Calculated properties

According to PET-MAD-S 1.6 (machine-learned potential), CaHfP (P4/nmm) has an E_form of -0.97 eV/atom. At the HISS level, CaInAlCl6 (P312) shows a theoretical bandgap energy of 4.97 eV.